Computed values

We ran BEEF-vdW on a neutral Pd vacancy (site 2 of 3) in Ba2Pd4ZnIn3 in C222 (30-atom cell) and found that its D(E) averaged from about 0.4 eV below to about 0.4 eV above EF is 0.538 states/eV per atom.
We ran r2SCAN on Sn-site Al in tetragonal perovskite O3SnTi in P4mm, No. 99 (1 in 8) and found that its maximum local spin moment is 0.101 μ_B.
When Al3GaSb3As in R3m is calculated with PET-MAD-S 1.6 (machine-learned potential), the cell volume per atom is 27.7 Å^3/atom.
We ran optB88-vdW on tetragonal Sc8Si in I4/mmm, No. 139 and found that its calculated Eg is 0.00 eV.
When rhombohedral Al2CNOSc in R-3m, No. 166 is calculated with r2SCAN, the a-axis lattice constant is 3.227 Å and the lattice parameter c is 44.40 Å.
We ran PET-OMat-S (machine-learned potential) on Hf2IrCo2 in P4/mbm and found that its bulk modulus B0 is 184 GPa.
We ran SevenNet-l3i5 (machine-learned potential) on orthorhombic Co7Rh3 in Amm2, No. 38 and found that its ΔHf is 0.04 eV/atom.
We ran SCAN on a neutral Sr vacancy (site 1 of 2) in NaSr2InBr6 in R3 (30-atom cell, from the pure elements) (remark: doubtful: it includes the strain energy of another functional's geometry) and found that its defect formation energy is 5.39 eV.
We ran HSE06 on the (10-10) surface of SrPtZn in P-62m (12.5 Å film) and found that its calculated Eg is 0.00 eV.
We ran PBEsol on the (10-10) facet of hexagonal Al2CIn in P63/mmc, No. 194 (5.4 Å film) and found that its γ_surf is 1.06 J/m^2.
We ran TASK on the (010) facet of monoclinic Ag2SeTe2 in C2/m, No. 12 (8.2 Å film) and found that its D(E) averaged from about 0.2 eV below to about 0.2 eV above EF is 0.346 states/eV per atom.
When the (11-20) facet of trigonal Nb2C (diniobium carbide) in P-3m1, No. 164 (6.2 Å film) is calculated with r2SCAN, the work function φ is 3.27 eV.
We ran MACE-MPA-0 (machine-learned potential) on tetragonal Ag18Ca9Cd2Ga16 in I4mm, No. 107 (close pair) and found that its defect–defect interaction energy (negative if attractive) is -0.089 eV.
We ran MACE-MPA-0 (machine-learned potential) on the (100) surface of ZrPd2Cu in Pmmn (4.6 Å film) and found that its γ_surf is 1.29 J/m^2.
We ran r2SCAN on the (110) facet of tetragonal Ca3GaZn2 in P4/mmm, No. 123 (10.2 Å film) and found that its work function φ is 3.00 eV.
When the (11-20) facet of hexagonal ordered TaW0.5Mo0.5P2 in P-6m2, No. 187 (8.1 Å film) is calculated with PBEsol, the γ_surf is 2.73 J/m^2.
When Si-site Ga in tetragonal Ni2Si2Tb in I4/mmm, No. 139 (1 in 10) is calculated with r2SCAN, the D(E) averaged from about 0.4 eV below to about 0.4 eV above EF is 0.738 states/eV per atom, the spin polarisation near the Fermi level is -28.58 %, the net magnetic moment of the simulation cell (spin only) is 32.18 μ_B and the maximum local spin moment is 6.096 μ_B.
When the (100) facet of tetragonal AlBaGaTe4 in P4/nbm, No. 125 (8.4 Å film) is calculated with LDA, the E_vac − E_VBM is 5.54 eV.
We ran PBEsol on a film, in (001) orientation, of N3Sc2Zr2 (about 11 Å thick (on the ordered crystal's own axes), with Hf for the outermost Zr) and found that its D(E) averaged from about 0.2 eV below to about 0.2 eV above EF is 0.526 states/eV per atom.
When tetragonal Al11Ca8NiO26 in P-4, No. 81 is calculated with DD-RSH-CAM, the calculated widest band gap in the vicinity of the Fermi level is 7.476 eV, the calculated HOMO-LUMO energy gap ΔEHL is 7.476 eV and the maximum local spin moment is 2.444 μ_B.
We ran PBEsol on tetragonal Au3MoPd12 in P4/mmm, No. 123 and found that its a-axis lattice constant is 3.908 Å and its lattice parameter c is 15.70 Å.
We ran r²SCAN+D3(BJ) on a neutral missing O atom (3-fold site) in orthorhombic H3NaO2 in Pbca, No. 61 (48-atom cell, from the pure elements) and found that its defect formation energy is 3.85 eV.
When NiAs-type aluminum arsenide is calculated with LDA, the D(E) averaged from about 0.4 eV below to about 0.4 eV above EF is 0.233 states/eV per atom.
We ran mBEEF on a neutral missing O atom in cubic K2O6RuSc in Fm-3m, No. 225 (40-atom cell, from the pure elements) (remark: doubtful: it includes the strain energy of another functional's geometry) and found that its defect formation energy is 1.65 eV.
When the (100) facet of monoclinic ordered GaP0.4As0.4Sb0.2 in C2, No. 5 (13.4 Å film) is calculated with PBEsol, the γ_surf is 0.99 J/m^2.
When Tl-site Pb in rhombohedral O6SbSr2Tl in R-3, No. 148 (1 in 4) is calculated with LDA (remark: doubtful: it includes the strain energy of another functional's geometry), the ΔE_sub is -0.51 eV.
We ran LDA on monoclinic AuCa4Ir4Ru3 in P2/m, No. 10 and found that its D(E) averaged from about 0.4 eV below to about 0.4 eV above EF is 1.059 states/eV per atom.
When Cs2Hg2Br2ICl3 in Pm is calculated with HSE06 (remark: doubtful: it relaxed to a cell whose proportions differ from the given one's by over 8%), the ΔHf is -1.22 eV/atom.
When orthorhombic B3NP2 in Cmcm, No. 63 is calculated with evGW0@r²SCAN, the calculated Eg is 0.46 eV.
When orthorhombic Ge2InMg3Pd2Ru in Amm2, No. 38 is calculated with PET-OMat-S (machine-learned potential), the bulk modulus B0 is 92 GPa.
When Cd5Zn2S4Se3 in R3m is calculated with HSE06, the a-axis lattice constant is 4.135 Å and the lattice parameter c is 71.74 Å.
When a neutral Zn vacancy (site 5 of 6) in ScNi2Zn10 in P-1 (26-atom cell, from the pure elements) is calculated with optB88-vdW (remark: doubtful: it includes the strain energy of another functional's geometry), the defect formation energy is 1.44 eV.